Simulation summary

HSE06 run on As9F [R3] finished: theoretical Eg^dir = 2.01 eV
r2SCAN run on BaHgGe₂O₆ [P1, triclinic] finished: theoretical Eg^dir = 2.10 eV
r2SCAN run on Sr₂YSnN₃ [P-4m2, tetragonal] finished: theoretical Eg^dir = 0.56 eV
HSE06 run on K₂NiC₂₅N(PF₆)F₄ [P1, triclinic] finished: theoretical Eg^dir = 0.33 eV
r2SCAN+U run on YMnInO₅ [Cm, monoclinic] finished: theoretical Eg^dir = 1.02 eV
HSE06 run on BeMoSiO₆ [P1, triclinic] finished: theoretical Eg^dir = 4.40 eV
r2SCAN+U+rVV10 run on MnWO4(SeO3) [P-1] finished: theoretical Eg^dir = 1.80 eV
r2SCAN run on Tl₄O(CO₃) [P2₁/m, monoclinic] finished: theoretical Eg^dir = 1.48 eV